First-principles data

The recoil ejection of CH3 from the surface of amorphous SiO2 with 4.1 Si-CH3 per nm² (kick along the outward normal to the group CH3 as a whole, which has 1 C-Si bond to the surface and whose C lies 0.82 Å below the highest atom, 1.45 nm² cell at 0 K) was studied in r²SCAN molecular dynamics (remark: not checked against measurements; a learned potential made the glass), where its est. post-escape outward K.E. of CH3 (recoil energy 4.993 eV) equals 0.19 eV and its est. post-escape outward K.E. of CH3 (recoil energy 6.502 eV) equals 1.81 eV.